r2SCAN run on Cd2SSe (space group P3m1, no. 156) finished: compression modulus = 55 GPa
PET-OMat-S (machine-learned potential) run on ScTaPd6 (space group P4/mmm, no. 123), uniaxially strained by -1.5% along [110] finished: volume = 15.7 Å3/atom
PBE run on zincblende InP, (001) in-plane biaxial strain of -4.5%, no out-of-plane cell relaxation finished: average distance from each atom to its closest neighbor = 2.502 Å, distance from phosphorus to the closest atom in its first coordination shell = 2.502 Å, first-shell P bond distance (max.) = 2.502 Å
r2SCAN run on Ta4WCN4 (space group P3m1, no. 156) finished: electronic DOS in a window of about ±0.2 eV centered on the Fermi energy = 0.211 states/eV per atom
PBE run on Mg17NiZn11 (space group Cm, no. 8) finished: volume = 18.4 Å3/atom
PET-OMAD-S (machine-learned potential) run on Sn2ZnO3, sheet, +4% biaxial strain in its plane finished: elastic strain energy = 21.81 meV/atom, mean in-plane 2D stress (positive = tensile) = 2.326 N/m
WC run on In2PSb (space group R-3m, no. 166), biaxial ε∥ = +3%, (0001) plane finished: electronic DOS in a window of about ±0.2 eV centered on the Fermi energy = 0.518 states/eV per atom, Fermi velocity averaged over the Fermi surface = 7.738 10⁵ m/s
PBEsol run on BiFeO3 (space group R3c), at 5 GPa finished: vt (polycrystal) = 2.236 km s⁻¹, Debye temperature from elastic constants = 330.8 K